Calculated properties

RPBE predicts that the (100) surface plane of TeO3 [No. 62] (t_film = 10.6 Å) (remark: doubtful: it includes the strain energy of another functional's geometry) has a surface energy γ of 0.89 J/m2.

LDA gives the (11-20) surface of AgAl [P-6m2] (5.9 Å film) (remark: doubtful: it includes the strain energy of another functional's geometry) a surface energy γ of 1.03 J/m2.